First-principles data

RPBE + harmonic transition-state theory on rescaled r2SCAN geometries and vibrations run on TiC in Fm-3m, migration of the H interstitial, over-barrier hopping only (remark: not checked against measurements; most of the impurity would be trapped at vacancies, so a measured diffusivity would be lower) finished: log10 of the diffusion coefficient in m²/s at 100 °C = -11.1, log10 of the diffusion coefficient in m²/s at 400 °C = -9.0, log10 of the diffusion coefficient in m²/s at 800 °C = -7.9, Arrhenius activation energy Ea of diffusion at 400 °C = 0.37 eV, common logarithm of the diffusion frequency factor D₀ in m²/s at 400 °C = -6.2
r2SCAN+rVV10 run on Ge(110) surface with H termination, reaction SnH4(g) + H* → SnH3* + H2(g) (exchange with a surface group; the two bonds swap partners) at a surface Ge atom, 1.36 nm² surface cell (remark: not checked against measurements; other bonds change too; the product isn't quite the equation's) finished: net reaction energy including product desorption, from separated reactants to separated products = 0.31 eV, E_rxn with the gaseous product still adsorbed, relative to the separated reactants = 0.28 eV, desorption energy of the gaseous product = 0.04 eV
LDA run on AlN, layered hexagonal, buckling suppressed by constraint, Er dopant on 41.7% of cation sites, zero stress, one Al28Er20N48 special quasirandom structure (SQS) (remark: not checked against measurements) finished: a-axis lattice parameter = 3.552 Å, c-axis lattice parameter = 4.502 Å
harmonic transition-state theory on rev-vdW-DF2 run on reaction NiCl* → Ni* + Cl* on Al/Ni-terminated NiAl(110) precovered with 7.5 AlCl per nm², surface cell area 0.94 nm² (remark: this method missed its lab check on clean surfaces' barriers; the layer rearranges into a higher form than its reference, and a lower one may exist; an adsorbed state may be short-lived; the barrier may be far too high, as the top wasn't joined to the reactant; no saddle, as the path falls straight to the products) finished: log10 of the reverse reaction rate per site in s⁻¹ at unit coverages and 300 °C = 1.1
vdW-DF2 run on BuPO3H2 adsorbed on TiN(111), with a full layer of O in the places of the next N, intact molecule, surface coverage 0.68 nm^-2 (remark: an idealized termination; at best metastable, as a reacted form is lower in r2SCAN+rVV10; a bond of the surface opens) finished: shortest O(adsorbate)-Ti(surface) bond length = 1.98 Å
r2SCAN run on amorphous InGaZnO4 (cooled at 3 K/ps), O atom (bonded to 2 In, 1 Ga and 1 Zn; 2.56 Å from the defect) at interstitial H (charge -1; as H on metal; nearest metals Ga at 1.7 Å, Zn at 1.8 Å, Ga at 2.5 Å, In at 2.9 Å and In at 3.2 Å) (remark: such values missed their lab check; a learned potential made the glass; usually not the lowest form at this charge) finished: ¹⁷O quadrupole coupling constant (C_Q) = -1.04 MHz, electric field gradient asymmetry parameter = 0.44
scalar-relativistic r2SCAN run on free pair of neutral argon and strontium atoms, lowest state found, referenced to the free atoms (remark: not checked against measurements) finished: pair potential V(r) at r = 1.2 Å = 68.76 eV, pair potential V(r) at r = 1.3 Å = 49.26 eV, pair potential V(r) at r = 1.4 Å = 35.16 eV, pair potential V(r) at r = 1.5 Å = 25.25 eV, pair potential V(r) at r = 1.6 Å = 18.15 eV, pair potential V(r) at r = 1.8 Å = 9.287 eV
HSE06 on r2SCAN+rVV10 geometries run on polar o-HfO2 co-doped with cation-site Nb (12.5%) and anion-site N (6.25%), zero stress, one Hf28Nb4O60N4 SQS supercell, best unconstrained minimum-energy path found for switching 32 f.u. finished: calculated band gap (at the transition state) = 3.90 eV
B2GP-PLYP-D3(BJ)//ωB97X-D3(BJ) run on gas-phase dissociation HfCpBr3 → HfBr3 + Cp (remark: not checked against measurements) finished: energy required to break the bond at T = 0 K = 4.75 eV
PBEsol run on wurtzite AlN with Er on 8.33% of the cation sites, stress-free, one quasi-random Al44Er4N48 cell, single domain (remark: the same calculation in r2SCAN+rVV10 missed its lab check) finished: 33 component of the piezoelectric strain tensor d = 8.6 pm/V, 31 component of the piezoelectric strain tensor d = -3.5 pm/V, 15 component of the piezoelectric strain tensor d = -3.4 pm/V, effective piezoelectric coefficient d33,f of a clamped film along c = 5.87 pm/V
harmonic transition-state theory on optB88-vdW//rev-vdW-DF2 run on loss of one H atom from adsorbed Ni(CH2CHCH2)2 to the surface, forming Ni(CH2CHCH2)(CH2CCH2)* and H*, on Si-terminated NiSi2(111) (remark: the same calculation in rev-vdW-DF2 missed its lab check on barriers; the barrier may be too low, as DFT didn't follow the whole path) finished: log10 k_fwd (s⁻¹) at 200 °C = -0.5, log10 k_fwd (s⁻¹) at 300 °C = 1.9, log10 k_fwd (s⁻¹) at 400 °C = 3.7, log10 of the reverse reaction rate per site in s⁻¹ at unit coverages and 300 °C = 3.6, log10 of the reaction probability per gas-surface collision at 300 °C = 0.0
RPBE ΔSCF on r2SCAN+rVV10 geometries run on bare Ru(0001) surface, C atom (in CH3Al; bonded to 3 H and Al) of reacted AlMe3 (split into CH3Al (on Ru) and 2 × CH3 (on Ru)), adsorbed at an areal density of 0.99/nm² (remark: not checked against measurements; other products may be lower) finished: C 1s XPS chemical shift vs. gas-phase Al(CH3)3 (its C bonded to 3 H and Al), corrected by adding the work function of the surface without the adsorbate = -0.98 eV